At the DFT-PBE level, SnHgCO (R3m, No. 160) shows a calculated gap between filled and empty levels of 0.000 eV.
At the r²SCAN+D3(BJ) level, Mg replacing Tl (next to 3 Te and 1 Tl) in ordered TlGaSe1.5Te0.5 (P3m1, No. 156) (12.5% Mg-doped) shows a calculated gap between filled and empty levels of 0.000 eV.
At the AM05 level, ordered Ge0.875Si0.125 (Pmn21, No. 31) shows a calculated gap between filled and empty levels of 0.000 eV.
According to HSEsol, a neutral S vacancy (site 3 of 3) in Mo2S3Te (P3m1) (24-atom cell) (remark: doubtful: the step to a band edge, which was taken from another method's bands, may not hold here) has a calculated gap between filled and empty levels of 0.000 eV.
According to PBE+D3(BJ), Sb substituting for Sn (site 1 of 2) in SnSi2 (P3m1) (12.5% Sb) has a calculated gap between filled and empty levels of 0.000 eV.
According to DFT (LDA), B substituting for Ge (site 2 of 2) in ScGe2SbTe5 (P3m1) (1 in 8) (remark: doubtful: the moment doesn't fit the electron count, so bands are partly filled on this k-mesh) has a calculated gap between filled and empty levels of 0.000 eV.
At the DFT-PBE level, the neutral Mo vacancy (next to 6 S) in ordered MoS1.5Se0.5 (P3m1, No. 156) (24 atoms/cell) (remark: doubtful: the moment doesn't fit the electron count, so bands are partly filled on this k-mesh) shows a calculated gap between filled and empty levels of 0.000 eV.
According to DFT-r2SCAN, a neutral As antisite on the In site (site 1 of 3) in ordered In0.75Ga0.25As (P1, No. 1) (32 atoms/cell) has a calculated gap between filled and empty levels of 0.000 eV.
According to DFT-PBE, the neutral Zn vacancy (6-fold site) in Zn2Ni3O8 (P63mc, No. 186) (26 atoms/cell) has a calculated gap between filled and empty levels of 0.000 eV.
At the PBE+D3(BJ) level, a neutral Se antisite on the Te site in ordered Hg0.5Cd0.5Se0.5Te0.5 (R3m, No. 160) (28 atoms/cell) shows a calculated gap between filled and empty levels of 0.000 eV.
At the rev-vdW-DF2 level, Ga2BAs3 (P3m1) shows a calculated gap between filled and empty levels of 0.089 eV.
According to HSEsol, a neutral Bi antisite on the Sb site (site 3 of 3) in BiSb3SeTe5 (Cm, No. 8) (30 atoms/cell) has a calculated gap between filled and empty levels of 0.179 eV.
According to DFT-PBEsol, C replacing N (site 3 of 3) in Sc4YN5 (R-3m, No. 166) (6.67% C-doped) has a calculated gap between filled and empty levels of 0.000 eV.
At the DFT (LDA) level, SnPb5Se6 (P2/m, No. 10) shows a calculated gap between filled and empty levels of 0.000 eV.
At the DFT-PBEsol level, Au replacing Zn in ZnGeN2 (R3m, No. 160) (sublattice concentration 1/7) shows a calculated gap between filled and empty levels of 0.000 eV.
At the DFT-HSE06 level, a neutral S vacancy (site 2 of 3) in Zr2S3Se (P3m1) (24-atom cell) (remark: doubtful: the moment doesn't fit the electron count, so bands are partly filled on this k-mesh) shows a calculated gap between filled and empty levels of 0.000 eV, a net spin moment of the cell of 1.495 μB and a largest spin moment on one atom of 0.178 μB.